wurtzite GaN in P63mc, Pt on Ga's site, charge 0, spin 3/2, about C3v symmetry, nucleus: Ga with 4 N at 1.94 to 1.95 Å, 3.22 Å from the atom with the most spin, mean of 3 alike
functional: r²SCAN on HSE06 geometries
quadrupole coupling eQVzz/h of ⁶⁹Ga: 4.62 MHz
net spin on the atom (in its Voronoi cell): 0.006 electrons